First-principles data

compound & space group & case & functional & remark & result & lab value \\
\hline
YAl2InO6 & R-3 & - & DD-RSH-CAM & - & calculated band gap 7.35 eV & - \\
LaFeF$_{6}$ & Fm$\bar{3}$m & +1.6% biaxial strain in the (110) plane & WC & - & net moment 0.62 μB per atom & - \\
ZnInF$_{6}$ & R$\bar{3}$ & +1.8% shear strain between [0001] and [1-100] & PBEsol & - & lowest optical phonon at the zone centre (negative if imaginary) 92.49 cm⁻¹ & - \\
Zn$_{4}$SeS$_{3}$Cl$_{4}$ & P1 & - & PBEsol & - & shear modulus (Hill average) 13.72 GPa; Young's modulus (Hill average) 33.03 GPa; Poisson's ratio (Hill average) 0.204; longitudinal speed of sound in a polycrystal 3.213 km/s; transverse speed of sound in a polycrystal 1.960 km/s & - \\
chalcopyrite CuAlSe$_{2}$ & - & -1% biaxial strain in the (100) plane & r2SCAN & - & lattice constant c 10.94 Å; density 4.813 g/cm³; mean distance to the nearest neighbour 2.402 Å; shortest distance from Cu to its first shell of neighbours 2.414 Å; longest distance from Cu to its first shell of neighbours 2.414 Å; strain normal to the (100) plane 1.192 % & unstrained CuAlSe2 (chalcopyrite, I-42d): a = 5.6, c = 10.91 Å, density = 4.7 g/cm³ \\
BaCaSb & P4/nmm & - & HSE12s+SOC & - & calculated band gap 0.00 eV & - \\
Si$_{6}$GeSn$_{5}$ & P3m1 & - & PET-MAD-S 1.6 (machine-learned potential) & - & elastic constant C44 27.06 GPa; Poisson's ratio (Hill average) 0.270; Vickers hardness (empirical estimate) 4.977 GPa; longitudinal speed of sound in a polycrystal 4.885 km/s; transverse speed of sound in a polycrystal 2.741 km/s; elastic Debye temperature 305.3 K & - \\
Ti2Si & P4/nmm & - & r2SCAN & - & resistivity at 300 K 45.5 μΩ cm & - \\
KTlLi$_{3}$I$_{5}$ & Cm & - & TASK & - & mean electron mass 1.99 electron masses & - \\
NbCrMo & Imma & - & SevenNet-0 (machine-learned potential) & - & energy of formation -0.10 eV per atom & - \\
Sr2LaNbO6 & R-3 & - & PBEsol & without LO-TO splitting & top optical phonon 746 cm⁻¹ & - \\
Au3PSe4 & Pmn21 & - & evGW0@r2SCAN & - & calculated band gap 0.87 eV & - \\